Simulation summary

* Bi2SSr4 (space group I4/mmm): r2SCAN isotropic aggregate VS 2.028 km s⁻¹, Debye temperature ΘD from the average sound velocity 199.3 K